compound	case	method	remark	lower principal in-plane strain from the bulk's lattice (positive if tensile) [%]	higher principal in-plane strain from the bulk's lattice (positive if tensile) [%]	energy gained by relaxing the in-plane lattice [meV per cation]
vacuum-separated ZrO2 (001) slab containing 2 cation planes and constructed from the tetragonal structure (space group P42/nmc)	indexed on a 3.6 × 3.6 × 5.2 Å cell, in-plane lattice relaxed, with areas as cut, bare	r2SCAN+rVV10	not checked against measurements	-8.48	9.64	438.5